First-principles data

Q: What does rev-vdW-DF2 give for the dissociation of adsorbed Ni(CO) into adsorbed Ni and adsorbed CO on the Al-terminated Ni₂Al₃(101̄1) surface?
A: The Ni-C bond length in the transition state (breaking bond) is 2.59 Å, the abs(ν_imag) at the TS, rigid slab is 110 cm⁻¹, the net atomic Bader charges summed over the adsorbate in the transition state is -2.45 e and the E_ZPE(TS) − E_ZPE(IS) is -0.05 eV.